DFT results

Crystal & Space group & System & Theory & Remark & Result \\
\hline
MoCu & No. 129 & - & DFT (LDA) & - & N(E) within ~0.2 eV of EF 0.597 states/eV per atom; average Fermi velocity 4.217 10⁵ m/s \\
orthorhombic PtSi & Pnma & - & DFT (PBE) & - & N(E) within ~0.2 eV of EF 0.225 states/eV per atom; isotropic shear modulus μ (Hill approximation) 71.05 GPa; E_VRH 187.8 GPa \\
NbSnSe2Te2 & No. 10 & - & DFT (LDA) & - & N(E) within ~0.2 eV of EF 0.445 states/eV per atom \\
Au3In4Sn2 & No. 164 & P-3m1 order with 33% unlike pairs & DFT (r2SCAN) & - & N(E) within ~0.2 eV of EF 0.329 states/eV per atom \\
ordered Sn2.5Ge0.5C2 & No. 160 & at 15 GPa & DFT (LDA) & - & N(E) within ~0.2 eV of EF 0.133 states/eV per atom \\
WPtSe4 & No. 156 & - & rVV10 & - & N(E) within ~0.2 eV of EF 0.217 states/eV per atom \\
ordered W0.25Mo0.75N & No. 187 & +3% biaxial strain in the (0001) plane, other dimensions held & DFT (PBE) & - & N(E) within ~0.2 eV of EF 0.418 states/eV per atom; E(ε) − E(0) 42.64 meV/atom; average in-plane stress (tensile positive) 20.92 GPa \\
RuCoAl2 & No. 4 & - & revPBE & - & N(E) within ~0.2 eV of EF 0.745 states/eV per atom \\
InBN2 & No. 8 & - & vdW-DF-cx & - & N(E) within ~0.2 eV of EF 0.032 states/eV per atom \\
ordered PdGe0.5Si0.5 & No. 31 & -3% biaxial strain in the (010) plane & DFT (PBEsol) & - & N(E) within ~0.2 eV of EF 0.230 states/eV per atom; E(ε) − E(0) 18.18 meV/atom; average in-plane stress (tensile positive) -6.568 GPa \\
Pb2CrWTe6 & - & freestanding sheet & DFT (PBE) & doubtful & N(E) within ~0.2 eV of EF 0.462 states/eV per atom; spin polarization near the Fermi level 25.30 % \\
Pb2FeBiO6 & No. 123 & on the lattice of Pb2FeNbO6 & DFT (PBE) & - & N(E) within ~0.2 eV of EF 0.194 states/eV per atom; spin polarization near the Fermi level -0.01 %; largest atomic spin magnetic moment 3.098 μ_B \\